rVV10 predicts that Ge2NiCl6 [P-3] has a calculated band gap of 1.0 eV. DD-RSH-CAM gives Rb2NaLiBr4 [P4mm] a calculated band gap of 6.7 eV. HSE06 hybrid DFT gives InAl4PAs4 [R3m] (+0.75% uniaxial strain along [0001]) a calculated band gap of 1.5 eV. HSE06 hybrid DFT gives SnBi4S7 [P-3m1] a calculated band gap of 1.1 eV.